With r2SCAN+SOC, we obtain for the (110) surface of La2IrPd (P4/mmm) (7.6 Å film) a density of states within about 0.2 eV of the Fermi level of 0.545 states/eV per atom.
With GGA-PBEsol, we obtain for a (001) slab of intermetallic MgScZn₃ (Cmcm) (6.5 Å slab) (remark: doubtful) a density of states within about 0.2 eV of the Fermi level of 0.789 states/eV per atom.
Calculations on a (110) slab of Zr₄CN (I4₁md) (10.8 Å slab) with GGA-PBEsol yield a density of states within about 0.2 eV of the Fermi level of 0.771 states/eV per atom.
Calculations on intermetallic MnRhCoZn (F-43m) with GGA-PBEsol yield a density of states within about 0.2 eV of the Fermi level of 0.984 states/eV per atom, a mean Fermi velocity of 1.719 10⁵ m/s, a spin polarisation near the Fermi level of 72.43 %, a shear modulus (Hill average) of 64.92 GPa, a Young's modulus (Hill average) of 176.6 GPa and an elastic constant C11 of 235.2 GPa.
Calculations on a (001) slab of intermetallic CaCo₄In₆ (I-42m) (4.8 Å slab) with GGA-PBEsol yield a density of states within about 0.2 eV of the Fermi level of 1.345 states/eV per atom, a spin polarisation near the Fermi level of -52.71 % and a largest spin moment on one atom of 1.157 μB.
Calculations on a (110) slab of HfMoN (hafnium molybdenum nitride) (P4/nmm) (9.0 Å slab) with LDA yield a density of states within about 0.2 eV of the Fermi level of 0.390 states/eV per atom.
Calculations on a thin film exposing the (010) face of intermetallic Ni₅Al (approximately 11 Å thick, {110} in cubic notation) with GGA-PBEsol yield a density of states within about 0.2 eV of the Fermi level of 1.322 states/eV per atom, a spin polarisation near the Fermi level of -55.13 % and a largest spin moment on one atom of 0.397 μB.
With HSE06, we obtain for a (11-20) slab of intermetallic BaRhZn₂ (R3m) (8.7 Å slab) a density of states within about 0.2 eV of the Fermi level of 0.383 states/eV per atom.
Calculations on a (10-10) slab of intermetallic LuIrAl (P-62m) (12.0 Å slab) with TASK yield a density of states within about 0.2 eV of the Fermi level of 0.621 states/eV per atom.
With LDA, we obtain for a (0001) slab of intermetallic MgCu₂Zn₄ (R-3m) (6.2 Å slab) (remark: doubtful) a density of states within about 0.2 eV of the Fermi level of 0.373 states/eV per atom.
Calculations on a (10-10) slab of intermetallic MgCu₃Zn₂ (P6₃/mmc) (7.2 Å slab) with HSE03 yield a density of states within about 0.2 eV of the Fermi level of 0.233 states/eV per atom.
Calculations on a (100) slab of intermetallic BaCo₂Ga₅ (Immm) (6.1 Å slab) with r2SCAN+rVV10 yield a density of states within about 0.2 eV of the Fermi level of 0.568 states/eV per atom.